Crystal	Symmetry	Case	Method	Result
NiSb2 (nickel diantimonide)	Pnnm	(010) in-plane biaxial strain of -1.5%, no out-of-plane cell relaxation	GGA-PBE	⟨d_NN⟩ 2.538 Å; distance from nickel to the closest atom in its first coordination shell 2.538 Å; d_max from Ni to its first coordination shell 2.567 Å
WVN2	P4/mmm	on the lattice of ZrVN2	GGA-PBEsol	⟨d_NN⟩ 2.178 Å; W-site bond length averaged over the 6 nearest neighbours 2.181 Å